DFT results

Sr2PtH4 in I4/mmm, +2% biaxial strain in the (001) plane
functional: hybrid DFT (HSE06)
remark: without LO-TO splitting
highest zone-center phonon frequency: 2056 cm⁻¹

hexagonal Al1 C1 W2 in P6_3/mmc
functional: PET-OMat-S (machine-learned potential)
remark: without LO-TO splitting
highest zone-center phonon frequency: 615 cm⁻¹